First-principles data

GeO2(110) (rutile, P4_2/mnm, clean surface), etch step Br2(g) → Br (on 1 Ge) + Br (on 1 O) (Br2 breaking its Br-Br bond), cell area 1.07 nm²; rev-vdW-DF2//r2SCAN+rVV10 (remark: not checked against measurements; sensitive to the slab's thickness); adsorption energy E_ads before reaction (negative = exothermic) -0.70 eV; reaction energy ΔEr (product relative to isolated reactants) -0.31 eV
α-Al2O3, Zr–H complex (Zr(Al)–H(i)), energetically preferred configuration in each charge state; HSE06 (remark: the pair may not be bound; not checked against measurements); (+2/0) level relative to the valence band maximum 4.26 eV; ∂(ε(+2/0) − E_VBM)/∂P -11 meV/GPa; pressure coefficient of the depth of the (+2/0) charge transition level below the conduction band edge 62 meV/GPa
monoclinic HfO2, Sc–vacancy complex (Sc(Hf)–V(O)), 3-coordinate O site, mean O–Hf bond length 2.08 Å, spin-only moments 1 μB (charge 0) and 0 μB (charge -1), charge -1 in a higher-lying local minimum; HSE06; offset ΔQ of the potential energy curve minima for charge states 0 and -1 2.70 amu^½ Å; largest single-atom relaxation between charge states 0 and -1 0.16 Å
bare GaN(10-10) surface, N atom (bonded to N and Ga of the surface) of reacted NF3 (split into N2 (with N from the slab, on Ga) and 3 × F (on Ga)), surface coverage 1.01 nm⁻²; r2SCAN+rVV10 (remark: other products may be lower); N–N bond length to the surface 1.09 Å; r(N_ads–Ga_surf) 2.30 Å; height along the surface normal, measured from the adsorbate-free slab's topmost heavy atom 2.0 Å
Tl_Au at the Σ7 (321)[-111] STGB in fcc Au, one Tl atom per 0.32 nm² of GB area, tension normal to the GB at 0 K, lateral lattice parameters fixed, 44-site bicrystal, minimum width 5.1 Å, GB spacing 12 Å, strain relative to the length of the clean bicrystal; r2SCAN (remark: not fully relaxed); largest inscribed sphere radius at 21% strain, with atoms treated as points 3.3 Å; peak sideways sliding between neighbouring atoms at ε = 21% 4.4 Å
MeCp-precovered Rh(211) (1.7 ligands/nm²) with adsorbed NH2, supercell area of 1.78 nm²; RPBE//rev-vdW-DF2 (remark: the same calculation in rev-vdW-DF2 missed its lab check on clean surfaces; the layer has a lower arrangement that the search missed; the clean surface's cell may differ in width); adsorption energy relative to that on the clean surface (positive = destabilized) 0.04 eV
reaction SiH2SiH2* → 2 SiH2* on Si-terminated Mo3Si(110) precovered with 4.4 Cl per nm², supercell area of 1.35 nm²; harmonic transition-state theory on r2SCAN+rVV10//rev-vdW-DF2 (remark: the same calculation in rev-vdW-DF2 missed its lab check on clean surfaces' barriers; the barrier may be too high, as the path starts above the reactants' lowest state; no saddle was found on the path); log₁₀ of the forward rate constant kf (s⁻¹) at 200 °C 5.2; log₁₀ of the forward rate constant kf (s⁻¹) at 300 °C 6.7; log₁₀ of the forward rate constant kf (s⁻¹) at 400 °C 7.7; lg(k_rev/s⁻¹) at 300 °C, site-normalised, unit coverages 4.2
2H-WSe2 (P63/mmc), Nb–P complex (Nb(W)–P(Se)), 2H polytype, at the measured lattice, charge 0, Cs symmetry, local vibrational mode: the 3rd highest of 3, mainly a stretch of W-P; HSE06; harmonic wavenumber 364 cm^-1
Al-substituted polar orthorhombic HfO2 with Al on 12.5% of cation sites and 3.12% of the O sites vacant to compensate it, epitaxially strained to the (001) plane of the polar phase at +2% biaxial strain, in its own lowest-energy orientation, single Hf28Al4O62 SQS; LDA (remark: not checked against measurements; the best-oriented polar phase is strongly distorted); pseudocubic lattice parameter, shortest axis 4.889 Å; median of the three pseudocubic lattice parameters 5.035 Å; longest pseudocubic axis 5.286 Å
C_O + H near the interface of amorphous SiO2 on amorphous InGaZnO4, 6.7 Å from interface 2 on the amorphous InGaZnO4 side; HSE06 (remark: one site in one model; one charge is only metastable; the glass itself may hold the carrier; the passivant doesn't stay bonded at the defect; includes a wider rearrangement of the stack; an unsure charge correction; this method missed its lab check); thermodynamic charge-state transition energy (+5/+4) measured from the valence band top of amorphous InGaZnO4 3.04 eV
hydroxylated α-cristobalite SiO2(101) (single silanols, 4.9 OH/nm²), reaction O-Si(SiCl3)Cl(OH)* + H2O → O-Si(SiCl3)(OH)2* + HCl (co-reactant's ligand exchange; following O-H* + Si2Cl6 → O-Si(SiCl3)Cl2* + HCl and then O-Si(SiCl3)Cl2* + H2O → O-Si(SiCl3)Cl(OH)* + HCl; the grafted Si is bonded to one O of the surface; SiCl3 = trichlorosilyl), cell area 1.63 nm²; transition-state theory on HSE06-D3(BJ)//r2SCAN+rVV10 (remark: r2SCAN+rVV10 missed its lab check on barriers; a higher saddle may lie on the way; a lower path may exist); log10 of the rate constant (s⁻¹) for reaction from the adsorbed state at 300 °C 1.0; log10 of the rate constant (s⁻¹) for reaction from the adsorbed state at 400 °C 2.5
interstitial H in amorphous In-Hf oxide (In:Hf = 5:1), mean over sites; HSE06 (remark: a learned potential made the glass; not checked against measurements; some of its traps are shallow in r2SCAN, and may ionise in a larger cell); reaction energy ΔE for converting the hydride to OH beside two trapped electrons in the -1 charge state -0.46 eV
W2C (P-31m), Mg diffusion via vacancies, substitutional on the W site, paired with V_W; optB86b-vdW on r2SCAN geometries (remark: not checked against measurements; activation energies built on it missed their lab check); migration energy in the (001) plane 3.09 eV; upper limit on the migration energy for diffusion in all three dimensions 3.18 eV; highest saddle-point energy for solute jumps, relative to the most stable solute–vacancy pair 1.43 eV
reaction intermediate of TaH(CH3)2Cl2 + AlH3 → TaH2(CH3)Cl2 + AlH2(CH3) (ligand exchange, gas phase), singlet state, old and new bonds both present; ωB97X-D3(BJ); interatomic distance R(Ta-C) for the bond cleaved during the reaction 2.32 Å; Mayer bond order (MBO) of the Ta–C bond cleaved during the reaction 0.64; interatomic distance R(Al-H) for the bond cleaved during the reaction 1.68 Å; Mayer bond order (MBO) of the Al–H bond cleaved during the reaction 0.42; Ta–H separation for the bond created by the reaction 1.90 Å; bond order (Mayer) of the Ta–H bond formed on going from reactants to products 0.48
C-type Y2O3, Hf–N complex (Hf(Y)–N(O)), charge +1, spin 1/2, on the Y site with 6 O at a mean 2.28 Å, about C1 symmetry, nucleus: O with 4 Y at 2.24 to 2.32 Å, 3.04 Å from the atom with the most spin; HSE06; oxygen-17 hyperfine interaction tensor eigenvalue closest to zero -0.03 MHz; oxygen-17 hyperfine interaction tensor eigenvalue with the middle absolute value -0.11 MHz; ¹⁷O HFC principal value Aii (greatest in magnitude) -6.53 MHz; core-polarization contribution to the ¹⁷O isotropic hyperfine coupling constant 1.57 MHz
H diffusion along the coincidence interface of Ru(0001) with N-terminated wurtzite AlN(000-1), matched at 4:3 surface cells, rotated by 30°, AlN strained by 0.5% and 0.5%; PBEsol (remark: the same calculation in r2SCAN missed its lab check; an idealized interface); activation energy for diffusion along [2-1-10] (including any defect formation energy) 0.53 eV; activation energy for diffusion along [01-10] (including any defect formation energy) 0.53 eV; activation energy difference relative to bulk diffusion, along the easiest direction -0.05 eV; Qgb − Qv + E_seg (minimum over directions, E_seg < 0 for segregation) -0.03 eV